{"formula": "ordered SnS1.5Te0.5", "case": "nitrogen substituting for sulfur (site 2 of 3) in a sheet, substitution level 1/18", "xc": "r2SCAN+SOC", "remark": "doubtful", "electron work function [eV]": 5.8}
{"formula": "Mg3 Pd1", "sg": "P6_3/mmc, no. 194", "case": "(11-20) face, 4.6 Å slab", "xc": "PBEsol", "remark": "doubtful", "electron work function [eV]": 3.5}
{"formula": "RuNiCuAl2", "sg": "I4mm", "case": "(100) surface, 5.9 Å film", "xc": "PBEsol", "electron work function [eV]": 4.2}
{"formula": "Al2 Co3 Ti1", "sg": "P4/mmm, no. 123", "case": "(1 1 0) face, 4.1 Å slab", "xc": "LDA", "electron work function [eV]": 4.5}
{"formula": "Pt1 Te5", "case": "(100) thin film, ≈10-Å-thick layer", "xc": "HSE06", "electron work function [eV]": 4.9}
{"formula": "P1 Te1 Y2", "sg": "P6_3/mmc, no. 194", "case": "(11-20) face, 6.1 Å slab", "xc": "PBEsol", "electron work function [eV]": 3.4}
{"formula": "Ba1 Eu2 Ni1 O5", "sg": "Immm, no. 71", "case": "(1 0 0) face, 7.5 Å slab", "xc": "PBEsol", "electron work function [eV]": 3.3}
{"formula": "Ga1 Ir2 Si1 Y1", "sg": "P4/nmm, no. 129", "case": "(1 0 0) face, 4.1 Å slab", "xc": "r2SCAN+SOC", "electron work function [eV]": 4.2}